A Hf–Ge defect pair (Hf_Zr–Ge_Zr) in baddeleyite (zirconia) (charge +1, spin 1/2, about C1 symmetry, nucleus: O with 1 Ge at 1.89 Å and 2 Zr at 2.14 to 2.28 Å, 2.63 Å from the atom with the most spin) was studied in HSE06 hybrid DFT, where its integrated p spin density inside the atomic PAW sphere equals 0.031 electrons.
Within HSE06 hybrid DFT, Si on Al's site next to a vacancy of N in wurtzite AlN (P63mc) (charge -1, spin 1/2, about Cs symmetry, nucleus: N with 4 Al at 1.88 to 2.00 Å, 2.0 Å from the atom with the most spin, mean of 2 alike) is found to have an integrated p spin density inside the atomic PAW sphere of 0.017 electrons.